r²SCAN gives Nb5Ru in Cmmm a V/N of 17.1 A^3/atom.